DFT results

Calculations on a free-standing Hf0.5Zr0.5O2 slab (parent phase: polar orthorhombic Pca21, orientation: (101), cation layers: 12) (polar axis c, Hf and Zr in alternate planes, 1×2 cell, with 1 × (O²⁻ added on the positive face and O²⁻ taken off on the negative face) per 74 Å² cell) with r2SCAN+rVV10 (remark: not checked against measurements) yield a mean bond distance from O to its 2 nearest-neighbor cations at the surface the polarization points away from of 2.03 Å, an average Bader charge of O bonded to 2 cations at the negative polar face of -1.28 e, a mean bond distance from O to its 3 nearest-neighbor cations at the surface the polarization points away from of 2.13 Å and an average Bader charge of O bonded to 3 cations at the negative polar face of -1.31 e.

With r2SCAN+rVV10, we obtain for a free-standing (001) slab of antipolar orthorhombic (Pbca) ZrO2 with 8 cation layers (indexed on a 10.1 × 5.3 × 5.1 Å cell, bare) (remark: not checked against measurements) a ⟨M–O⟩ bond length of 2-coordinated surface O atoms of 2.00 Å, an average net atomic charge (Bader) of surface oxygen with 2 cation neighbors of -1.26 e, a ⟨M–O⟩ bond length of 3-coordinated surface O atoms of 2.14 Å, an average net atomic charge (Bader) of surface oxygen with 3 cation neighbors of -1.33 e, a ⟨M–O⟩ bond length of 4-coordinated surface O atoms of 2.25 Å and an average net atomic charge (Bader) of surface oxygen with 4 cation neighbors of -1.36 e.

Calculations on a free-standing (111) film of 6 cation layers cut from polar orthorhombic (Pca21) HfO2 (polar axis c, 1×2 cell, with 2 × (OH⁻ added on the positive face and H⁺ added on the negative face) per 90 Å² cell) with r2SCAN+rVV10 (remark: not checked against measurements) yield a mean bond distance from O to its 2 nearest-neighbor cations at the surface the polarization points toward of 2.02 Å, an average Bader charge of 2-fold coordinated O on the positive polar surface of -1.29 e, a mean bond distance from O to its 3 nearest-neighbor cations at the surface the polarization points toward of 2.17 Å, an average Bader charge of 3-fold coordinated O on the positive polar surface of -1.33 e, a mean bond distance from O to its 4 nearest-neighbor cations at the surface the polarization points toward of 2.18 Å and an average Bader charge of 4-fold coordinated O on the positive polar surface of -1.34 e.